Crystal & Symmetry & Case & measured & Theory & Remark & Result \\
\hline
TiSnS4 & I-4 & on the lattice of ZrSnS4 & - & AM05 & - & hole mass (harmonic mean over directions) 1.199 m_e \\
CsCl-type CsBr & Pm-3m & at 4 GPa & - & PBEsol+D3 & - & hole mass (harmonic mean over directions) 0.787 m_e \\
beta-cristobalite SiO$_2$ & I-42d, no. 122 & ε_[001] = -1%, uniaxial & - & WC & - & hole mass (harmonic mean over directions) 3.140 m_e \\
monoclinic Mg$_4$Te$_3$Se & Cm, no. 8 & - & - & DFT (LDA) & - & hole mass (harmonic mean over directions) 0.481 m_e; energy of mixing from MgTe and MgSe in the P63mc structure 14.21 meV/atom \\
trigonal GeSi$_3$ & P3m1, no. 156 & ε_[0001] = -0.5%, uniaxial & - & DFT-PBEsol & doubtful: the gap is so narrow that the bands may be inverted & hole mass (harmonic mean over directions) 0.203 m_e \\
wurtzite BAs & P6$_3$mc, no. 186 & - & - & rSCAN & - & hole mass (harmonic mean over directions) 0.281 m_e \\
trigonal mercury beryllium sulfide HgBe$_2$S$_3$ & P3m1, no. 156 & - & - & DFT-PBEsol & - & hole mass (harmonic mean over directions) 0.527 m_e; shear modulus (Hill average) 38.25 GPa; Young's modulus (Hill average) 98.59 GPa; elastic constant C11 118.8 GPa; elastic constant C12 44.39 GPa \\
3C-SiC & F-43m, no. 216 & biaxial ε$_∥$ = -3.6%, (001) plane & unstrained SiC (3C, F-43m): hole mass = 0.45 m_e & PBEsol+D3(BJ) & - & hole mass (harmonic mean over directions) 0.533 m_e \\